Compound & Symmetry & Method & Remark & Energy relative to the R-3m order [meV/atom] \\
\hline
SnGeSe2 & P4/mmm & optB88-vdW & doubtful: it includes the strain energy of another functional's geometry & 21.17 \\